{"formula": "substitutional Ti on an Zn site with added H near the amorphous Al2O3/amorphous InGaZn4O7 interface", "case": "2.3 Å into the amorphous InGaZn4O7 from interface 1", "xc": "hybrid DFT (HSE06)", "remark": "one site in one model", "M_tot (spin) for charge state +1 [Bohr magnetons]": 0.00}
{"formula": "a Si dangling bond (backed by three Si) with Sb in place of the Si near the interface of HfO2 on Si(001)", "case": "0.7 Å into the Si from interface 2, the lower (001) face of Si against HfO2", "xc": "hybrid DFT (HSE06)", "remark": "one site in one model", "M_tot (spin) for charge state 0 [Bohr magnetons]": 0.00, "d_min of the Sb atom (bond to Si, q = 0) [Å]": 2.553, "IAO atomic charge of Sb for the defect in charge state 0 [e]": -0.06}
{"formula": "a Si vacancy with added H near the interface of SiO2 on Si(001) (model 3)", "case": "3.4 Å into the Si from interface 1", "xc": "hybrid DFT (HSE06)", "remark": "one site in one model", "M_tot (spin) for charge state 0 [Bohr magnetons]": 1, "d_min of the H atom (bond to Si, q = 0) [Å]": 1.492, "IAO atomic charge of H for the defect in charge state 0 [e]": -0.09, "highest Hirshfeld atomic spin density, on Si, q = 0 [Bohr magnetons]": 0.47}
{"formula": "Y on W's site in free-standing monolayer 2H-WS2", "xc": "hybrid DFT (HSE06)", "remark": "may be a broken-symmetry spin state; such sites, shapes and spins missed their lab check", "total magnetic moment (spin only) in charge state -1 [Bohr magnetons]": 0.0}
{"formula": "regular C-C bond site near the 4H-SiC/SiO2 interface (polar (0001)/(000-1) faces, model 4)", "case": "1.1 Å into the 4H-SiC from interface 1, the Si face, (0001), of 4H-SiC against SiO2, at a site bonded to 1 C + 3 Si", "xc": "hybrid DFT (HSE06)", "remark": "one site in one model", "M_tot (spin) for charge state -2 [Bohr magnetons]": 0.00, "smallest C-C interatomic distance across the vacant site (charge state -2) [Å]": 1.59}
{"formula": "free-standing 1T-PtS2 monolayer with C at the S site", "xc": "hybrid DFT (HSE06)", "remark": "such sites, shapes and spins missed their lab check", "total magnetic moment (spin only) in charge state -1 [Bohr magnetons]": 1, "minimum C–Pt distance for defect charge -1 [Å]": 2.07, "C Bader charge, charge state -1 [e]": -0.31}
{"formula": "Pd-for-Mo substitution in a freestanding 2H-phase MoSe2 monolayer", "xc": "hybrid DFT (HSE06)", "remark": "the spin is unsure; may be a broken-symmetry spin state; such sites, shapes and spins missed their lab check", "total magnetic moment (spin only) in charge state 0 [Bohr magnetons]": 0.0}
{"formula": "Fe atom at an interstitial site inside a suspended 2H-WSe2 monolayer", "xc": "hybrid DFT (HSE06)", "remark": "the same atoms are lower as another defect; may be a broken-symmetry spin state; such sites, shapes and spins missed their lab check", "total magnetic moment (spin only) in charge state -1 [Bohr magnetons]": 1}
{"formula": "near-interfacial V_O defect containing 2 added H atoms, a-HfO2 on a-InGa3Zn2O8", "case": "2.5 Å into the amorphous InGa3Zn2O8 from interface 1", "xc": "hybrid DFT (HSE06)", "remark": "one site in one model", "M_tot (spin) for charge state 0 [Bohr magnetons]": 0.00}
{"formula": "Ga3≡As• dangling bond near the HfO2/GaAs(110) interface", "case": "1.1 Å into the GaAs from interface 2, the lower (110) face of GaAs against HfO2", "xc": "hybrid DFT (HSE06)", "remark": "one site in one model", "M_tot (spin) for charge state -1 [Bohr magnetons]": 0.00, "d_min of the As atom (bond to Ga, q = -1) [Å]": 2.421, "IAO atomic charge of As for the defect in charge state -1 [e]": -0.27}
{"formula": "freestanding monolayer h-BN with CH3 at the N site", "xc": "hybrid DFT (HSE06)", "remark": "the same atoms are lower as another defect; such sites, shapes and spins missed their lab check", "total magnetic moment (spin only) in charge state +2 [Bohr magnetons]": 0.0, "total magnetic moment (spin only) in charge state +1 [Bohr magnetons]": 1, "total magnetic moment (spin only) in charge state 0 [Bohr magnetons]": 0.0, "total magnetic moment (spin only) in charge state -1 [Bohr magnetons]": 1, "total magnetic moment (spin only) in charge state -2 [Bohr magnetons]": 0.0}
{"formula": "free-standing 1T-SnS2 monolayer with C at the S site", "xc": "hybrid DFT (HSE06)", "remark": "such sites, shapes and spins missed their lab check", "total magnetic moment (spin only) in charge state -1 [Bohr magnetons]": 1, "minimum C–Sn distance for defect charge -1 [Å]": 2.17, "C Bader charge, charge state -1 [e]": -1.08}
{"formula": "missing O atom near the SiO2-on-Si3N4 interface", "case": "4.1 Å into the amorphous SiO2 from interface 2, at a site bonded to 2 Si", "xc": "hybrid DFT (HSE06)", "remark": "one site in one model", "M_tot (spin) for charge state -1 [Bohr magnetons]": 1, "smallest Si-Si interatomic distance across the vacant site (charge state -1) [Å]": 4.95, "highest Hirshfeld atomic spin density, on Si, q = -1 [Bohr magnetons]": 0.71}
{"formula": "one Cl atom on free-standing monolayer h-BN with a divacancy", "case": "where it lands", "xc": "RPBE-D3(0) on r²SCAN+rVV10 geometries", "remark": "bonds of the sheet break open", "total magnetic moment μ_tot (spin contribution) [Bohr magnetons]": 1}
{"formula": "Zr-for-W substitution in a freestanding 2H-phase WTe2 monolayer", "xc": "hybrid DFT (HSE06)", "remark": "the spin is unsure; such sites, shapes and spins missed their lab check", "total magnetic moment (spin only) in charge state +1 [Bohr magnetons]": 3, "total magnetic moment (spin only) in charge state 0 [Bohr magnetons]": 2}
{"formula": "free-standing 1T-PtSe2 monolayer with Re at the Pt site", "xc": "hybrid DFT (HSE06)", "remark": "such sites, shapes and spins missed their lab check", "total magnetic moment (spin only) in charge state -1 [Bohr magnetons]": 2, "minimum Re–Se distance for defect charge -1 [Å]": 2.54, "Re Bader charge, charge state -1 [e]": 0.97}
{"formula": "interstitial H near the interface of amorphous Al2O3 on amorphous InGa3Zn2O8", "case": "0.6 Å into the amorphous InGa3Zn2O8 from interface 1, bonded to 1 O at charge +1, bonded to 1 Ga + 1 Zn at charge -1", "xc": "hybrid DFT (HSE06)", "remark": "one site in one model; its depth differs with its charge", "M_tot (spin) for charge state -1 [Bohr magnetons]": 0.00, "d_min of the H atom (bond to Ga, q = -1) [Å]": 1.564, "IAO atomic charge of H for the defect in charge state -1 [e]": -0.24}
{"formula": "OH-for-Se substitution in a free-standing octahedral (1T) ZrSe2 monolayer", "xc": "hybrid DFT (HSE06)", "remark": "such sites, shapes and spins missed their lab check", "total magnetic moment (spin only) in charge state +1 [Bohr magnetons]": 0.0, "total magnetic moment (spin only) in charge state -1 [Bohr magnetons]": 0.0}
{"formula": "Ga dangling bond with two As and one O back-bond near the Al2O3/Ga-terminated GaAs(001) interface", "case": "0.7 Å into the GaAs from interface 1, the upper cation-terminated (001) face of GaAs against Al2O3", "xc": "hybrid DFT (HSE06)", "remark": "one site in one model", "M_tot (spin) for charge state -1 [Bohr magnetons]": 0.00, "d_min of the Ga atom (bond to O, q = -1) [Å]": 2.257, "IAO atomic charge of Ga for the defect in charge state -1 [e]": 0.14}
{"formula": "one O2 molecule on free-standing graphene with a six-atom hole (one ring) whose 6 rim atoms are replaced by O", "case": "at the transition state for passing through", "xc": "HSE06-D3(BJ) on r²SCAN+rVV10 geometries", "total magnetic moment μ_tot (spin contribution) [Bohr magnetons]": 2}
{"formula": "an O vacancy near the interface of Si2N2O on Si(001)", "case": "2.3 Å into the amorphous Si2N2O from interface 2, at a site bonded to 2 Si", "xc": "hybrid DFT (HSE06)", "remark": "one site in one model", "M_tot (spin) for charge state +1 [Bohr magnetons]": 1, "smallest Si-Si interatomic distance across the vacant site (charge state +1) [Å]": 4.48, "highest Hirshfeld atomic spin density, on Si, q = +1 [Bohr magnetons]": 0.54}
{"formula": "Si vacancy with added 2 H near the interface of HfO2/SiO2 on Si0.75Ge0.25(001) strained to Si", "case": "3.1 Å into the Si0.75Ge0.25 from interface 1, the upper (001) face of Si0.75Ge0.25 against SiO2", "xc": "hybrid DFT (HSE06)", "remark": "one site in one model", "M_tot (spin) for charge state -1 [Bohr magnetons]": 1, "highest Hirshfeld atomic spin density, on Si, q = -1 [Bohr magnetons]": 0.28}
{"formula": "substitutional Sn on an Ga site with added H near the amorphous SiO2/amorphous InGaZnO4 interface", "case": "0.2 Å into the amorphous InGaZnO4 from interface 1", "xc": "hybrid DFT (HSE06)", "remark": "one site in one model", "M_tot (spin) for charge state 0 [Bohr magnetons]": 0.00}
{"formula": "one H atom on free-standing graphene with a single C vacancy", "case": "at the transition state for passing through", "xc": "RPBE-D3(0) on r²SCAN+rVV10 geometries", "remark": "the spin state depends on the k-mesh", "total magnetic moment μ_tot (spin contribution) [Bohr magnetons]": 0.00}
{"formula": "Al on Hf's site in free-standing monolayer 1T-HfS2", "xc": "hybrid DFT (HSE06)", "remark": "such sites, shapes and spins missed their lab check", "total magnetic moment (spin only) in charge state +2 [Bohr magnetons]": 1, "minimum Al–S distance for defect charge +2 [Å]": 2.20, "Al Bader charge, charge state +2 [e]": 2.34, "total magnetic moment (spin only) in charge state +1 [Bohr magnetons]": 0.0, "minimum Al–S distance for defect charge +1 [Å]": 2.22, "Al Bader charge, charge state +1 [e]": 2.35}
{"formula": "interstitial H near the interface of Al2O3 on As-terminated In0.5Ga0.5As(001)", "case": "1.3 Å into the In0.5Ga0.5As from interface 2, the lower As-terminated (001) face of In0.5Ga0.5As against Al2O3, bonded to 1 As at charge +1, bonded to 1 As at charge -1", "xc": "hybrid DFT (HSE06)", "remark": "one site in one model", "M_tot (spin) for charge state +1 [Bohr magnetons]": 0.00, "d_min of the H atom (bond to As, q = +1) [Å]": 1.523, "IAO atomic charge of H for the defect in charge state +1 [e]": 0.00}
{"formula": "V_O + N near the interface of a-Al2O3 on a-InGaZnO4", "case": "5.1 Å into the amorphous Al2O3 from interface 2", "xc": "hybrid DFT (HSE06)", "remark": "one site in one model", "M_tot (spin) for charge state +3 [Bohr magnetons]": 0.00, "d_min of the N atom (bond to O, q = +3) [Å]": 1.423, "IAO atomic charge of N for the defect in charge state +3 [e]": -0.15}
{"formula": "Si dangling bond back-bonded to three Si atoms near the interface of a Si(001)/SiO2/HfO2 stack", "case": "0.6 Å into the Si from interface 1, the upper (001) face of Si against SiO2", "xc": "hybrid DFT (HSE06)", "remark": "one site in one model", "M_tot (spin) for charge state -1 [Bohr magnetons]": 0.00, "Si–Si bond length, the shortest bond of the Si atom, in charge state -1 [Å]": 2.392, "IAO atomic charge of Si for the defect in charge state -1 [e]": -0.32}
{"formula": "Bi_Ga point defect in suspended monolayer GaSe", "xc": "hybrid DFT (HSE06)", "remark": "such sites, shapes and spins missed their lab check", "total magnetic moment (spin only) in charge state 0 [Bohr magnetons]": 0.0, "minimum Bi–Se distance for defect charge 0 [Å]": 2.80, "Bi Bader charge, charge state 0 [e]": 0.79, "total magnetic moment (spin only) in charge state -1 [Bohr magnetons]": 1, "minimum Bi–Ga distance for defect charge -1 [Å]": 2.79, "Bi Bader charge, charge state -1 [e]": 0.54}
{"formula": "an O vacancy near the interface of amorphous Al2O3 on amorphous SiO2", "case": "4.4 Å into the amorphous Al2O3 from interface 1, at a site bonded to 3 Al", "xc": "hybrid DFT (HSE06)", "remark": "one site in one model", "M_tot (spin) for charge state -2 [Bohr magnetons]": 0.00, "smallest Al-Al interatomic distance across the vacant site (charge state -2) [Å]": 2.60}
{"formula": "N vacancy near the pseudomorphic Al0.25Ga0.75N/GaN(0001) interface", "case": "4.1 Å into the Al0.25Ga0.75N from interface 2, the N face, (000-1), of GaN against Al0.25Ga0.75N, at a site bonded to 1 Al + 3 Ga", "xc": "hybrid DFT (HSE06)", "remark": "one site in one model", "M_tot (spin) for charge state -1 [Bohr magnetons]": 0.00, "smallest Ga-Ga interatomic distance across the vacant site (charge state -1) [Å]": 2.71}
{"formula": "a Si dangling bond (backed by three N) near the interface of Si3N4 on the polar faces of Al0.25Ga0.75N", "case": "5.1 Å into the amorphous Si3N4 from interface 2, the N face, (000-1), of Al0.25Ga0.75N against Si3N4", "xc": "hybrid DFT (HSE06)", "remark": "one site in one model", "M_tot (spin) for charge state +1 [Bohr magnetons]": 0.00, "d_min of the Si atom (bond to N, q = +1) [Å]": 1.634, "IAO atomic charge of Si for the defect in charge state +1 [e]": 1.49}